Within r2SCAN meta-GGA, Nb3V3O13 (Cm) is found to have an average volume per atom of 12.8 A^3/atom.

Within r2SCAN meta-GGA, Ni3PtSi2 (P-62m) (spin polarisation off) is found to have an average volume per atom of 11.7 A^3/atom.